## gallium arsenide (F-43m, No. 216), interstitial Li at the core of the 90° Shockley partial dislocation with As core atoms, Burgers vector 1/6⟨112⟩, line along ⟨110⟩, glide plane (111), core structure: glide set, with the double-period reconstruction, one defect per 16.0 Å of line
r²SCAN results
remark: this method missed its lab check in Si; the core shifts or is rebuilt, so it depends on the defects' spacing; includes the potential of a charged line, which depends on the cell
binding energy to the dislocation (positive if they attract, Fermi level 0.2 eV above the valence band): -0.05 eV
binding energy to the dislocation (positive if they attract, Fermi level 0.82 eV above the valence band): 1.85 eV

## silicon carbide (F-43m, No. 216), substitutional B on the Si site at the Si-core 90° Shockley partial, Burgers vector 1/6⟨112⟩, line along ⟨110⟩, glide plane (111), core structure: glide set, with the double-period reconstruction, one defect per 12.3 Å of line
HSE06 on r²SCAN geometries results
remark: the same calculation in r2SCAN missed its lab check in Si
binding energy to the dislocation (positive if they attract, Fermi level 0.64 eV above the valence band): 2.99 eV
binding energy to the dislocation (positive if they attract, Fermi level 2.23 eV above the valence band): 0.67 eV

## silicon (Fd-3m, No. 227), substitutional Nb on the Si site at the interstitial-type Frank partial dislocation, Burgers vector 1/3⟨111⟩, line along ⟨110⟩, fault plane (111), core structure: 5/7 ring, with every atom fourfold, one defect per 15.4 Å of line
r²SCAN results
remark: this method missed its lab check
binding energy to the dislocation (positive if they attract, Fermi level 0.16 eV above the valence band): 2.13 eV
binding energy to the dislocation (positive if they attract, Fermi level 0.42 eV above the valence band): 2.14 eV